First-principles data

orthorhombic SnCdSe (Cmme) was studied in PBEsol+D3(BJ), where its density of electronic states g(E) within roughly 0.4 eV on either side of the Fermi level equals 0.231 states/eV per atom.
Within HSE06, tetragonal Al8Fe2CoMn (P4/mmm) (superlattice with 2/2 periodicity) is found to have a density of electronic states g(E) within roughly 0.4 eV on either side of the Fermi level of 0.070 states/eV per atom, a spin polarization near the Fermi level of -3.21 % and a largest atomic spin magnetic moment of 1.469 Bohr magnetons.
Within v2-sregTM, hexagonal Ni4BC (P-6m2) (superlattice with 1/1 periodicity) is found to have a density of electronic states g(E) within roughly 0.4 eV on either side of the Fermi level of 0.504 states/eV per atom.
rhombohedral Er2SbSe (R-3m) was studied in r2SCAN (remark: doubtful: the cells may be in different spin or electronic states, so their differences needn't come from the stated change), where its density of electronic states g(E) within roughly 0.4 eV on either side of the Fermi level equals 1.435 states/eV per atom, its spin polarization near the Fermi level equals -94.11 % and its largest atomic spin magnetic moment equals 2.529 Bohr magnetons.
Within HSE06, B2 YMg is found to have a density of electronic states g(E) within roughly 0.4 eV on either side of the Fermi level of 0.854 states/eV per atom.
Within PBEsol, trigonal CrVN (P-31m) (superlattice with 2/2 periodicity) is found to have a density of electronic states g(E) within roughly 0.4 eV on either side of the Fermi level of 0.893 states/eV per atom, an isotropic shear modulus μ (Hill approximation) of 154.9 GPa, a VRH Young's modulus of 397.0 GPa, an elastic tensor component C11 of 505.4 GPa, an elastic tensor component C12 of 182.1 GPa and an elastic tensor component C13 of 225.1 GPa.
Within PBEsol, orthorhombic RuSb (Pnma) is found to have a density of electronic states g(E) within roughly 0.4 eV on either side of the Fermi level of 0.878 states/eV per atom.
Within r2SCAN, trigonal BiSnIn4Au4 (P3m1) (superlattice with 1/1 periodicity) (remark: doubtful: differences from other cells or methods may come from unequal k-meshes, smearings or other settings) is found to have a density of electronic states g(E) within roughly 0.4 eV on either side of the Fermi level of 0.418 states/eV per atom.
Within HSE06, tetragonal Al2Ni4IrRuC (P4mm) (superlattice with 1/1 periodicity) is found to have a density of electronic states g(E) within roughly 0.4 eV on either side of the Fermi level of 0.325 states/eV per atom.
Within r2SCAN+SOC, Ta5Ru (Cmmm) is found to have a density of electronic states g(E) within roughly 0.4 eV on either side of the Fermi level of 0.771 states/eV per atom.
tetragonal InTlTi6N2 (P4/mmm) (superlattice with 1/1 periodicity) was studied in vdW-DF, where its density of electronic states g(E) within roughly 0.4 eV on either side of the Fermi level equals 1.077 states/eV per atom.
Within mBEEF, tetragonal Cu3Pd4Mn (P4/mmm) is found to have a density of electronic states g(E) within roughly 0.4 eV on either side of the Fermi level of 0.395 states/eV per atom, a spin polarization near the Fermi level of 1.21 % and a largest atomic spin magnetic moment of 4.182 Bohr magnetons.
Within r2SCAN, cubic PtAlMo6 (Pm-3) (superlattice with 1/1 periodicity) is found to have a density of electronic states g(E) within roughly 0.4 eV on either side of the Fermi level of 0.691 states/eV per atom.
Within r2SCAN-L, φ-In2Ag is found to have a density of electronic states g(E) within roughly 0.4 eV on either side of the Fermi level of 0.401 states/eV per atom.
Within HSE06, rhombohedral CdAgCuAuSc4 (R3m) (superlattice with 1/1 periodicity) is found to have a density of electronic states g(E) within roughly 0.4 eV on either side of the Fermi level of 0.548 states/eV per atom.
Within MS-PBEl, Ti2TaNbBi2 (P21/m) (2 + 2 superlattice) (remark: doubtful: the average over energy may be far from the value at the Fermi level itself, and can even change the other way) is found to have a density of electronic states g(E) within roughly 0.4 eV on either side of the Fermi level of 0.687 states/eV per atom.
Within vdW-DF2, Sc2AsS (R-3m) is found to have a density of electronic states g(E) within roughly 0.4 eV on either side of the Fermi level of 0.434 states/eV per atom.
monoclinic Co8RhIr (P2/m) (superlattice with 1/1 periodicity) was studied in mBEEF, where its density of electronic states g(E) within roughly 0.4 eV on either side of the Fermi level equals 0.738 states/eV per atom, its spin polarization near the Fermi level equals -46.83 % and its largest atomic spin magnetic moment equals 1.930 Bohr magnetons.
trigonal Hf2O (P-3m1) was studied in HSE06, where its density of electronic states g(E) within roughly 0.4 eV on either side of the Fermi level equals 0.185 states/eV per atom.
Within r2SCAN, tetragonal ordered Cr2Mn3Al0.5In0.5 (P4/mmm) (superlattice with 1/1 periodicity) is found to have a density of electronic states g(E) within roughly 0.4 eV on either side of the Fermi level of 0.725 states/eV per atom.
Within PBEsol, orthorhombic Cr2LuYO8 (Pmma) (superlattice with 2/2 periodicity) is found to have a density of electronic states g(E) within roughly 0.4 eV on either side of the Fermi level of 0.414 states/eV per atom, a spin polarization near the Fermi level of 92.69 % and a largest atomic spin magnetic moment of 0.911 Bohr magnetons.
Within PBEsol, rhombohedral GaAlZnCoSc4 (R-3m) (superlattice with 2/2 periodicity) is found to have a density of electronic states g(E) within roughly 0.4 eV on either side of the Fermi level of 0.579 states/eV per atom, a spin polarization near the Fermi level of 7.08 % and a largest atomic spin magnetic moment of 0.875 Bohr magnetons.
Within r2SCAN, cubic ordered Pd3Al0.5In0.5 (Fm-3m) (superlattice with 1/1 periodicity) is found to have a density of electronic states g(E) within roughly 0.4 eV on either side of the Fermi level of 0.702 states/eV per atom.
Within PBEsol, Ta5V5Ru2 (Pmma) (2 + 2 superlattice) is found to have a density of electronic states g(E) within roughly 0.4 eV on either side of the Fermi level of 0.851 states/eV per atom, an isotropic shear modulus μ (Hill approximation) of 84.78 GPa, a VRH Young's modulus of 226.0 GPa, a Poisson's ratio (Hill) of 0.333, a longitudinal sound speed in the polycrystalline material of 5.178 km/s and a transverse sound velocity vt of the polycrystalline aggregate of 2.592 km/s.
Within r2SCAN, tetragonal PdIrLaSb2 (P4/nmm) is found to have a density of electronic states g(E) within roughly 0.4 eV on either side of the Fermi level of 0.403 states/eV per atom.
Within r2SCAN+rVV10, MnNiSeS (Pmm2) (1 + 1 superlattice) is found to have a density of electronic states g(E) within roughly 0.4 eV on either side of the Fermi level of 0.603 states/eV per atom.
Within vdW-DF-cx, orthorhombic In4Rh2YLa (Amm2) (superlattice with 1/1 periodicity) is found to have a density of electronic states g(E) within roughly 0.4 eV on either side of the Fermi level of 0.516 states/eV per atom.
orthorhombic ordered CaAlGaSn0.5Ge0.5 (Cmmm) (superlattice with 1/1 periodicity) was studied in WC, where its density of electronic states g(E) within roughly 0.4 eV on either side of the Fermi level equals 0.434 states/eV per atom.
Within HSE06, tetragonal Ga6CdLiCa2 (P-4m2) (superlattice with 1/1 periodicity) is found to have a density of electronic states g(E) within roughly 0.4 eV on either side of the Fermi level of 0.255 states/eV per atom.
Within EV93, Ti2Pt (I4/mmm) is found to have a density of electronic states g(E) within roughly 0.4 eV on either side of the Fermi level of 0.709 states/eV per atom.
Within PBEsol, monoclinic PdIr2CoGe4 (Pm) is found to have a density of electronic states g(E) within roughly 0.4 eV on either side of the Fermi level of 0.410 states/eV per atom.
Within v2-sregTM, La2FeRuGe2 (P-4m2) (1 + 1 superlattice) is found to have a density of electronic states g(E) within roughly 0.4 eV on either side of the Fermi level of 0.800 states/eV per atom.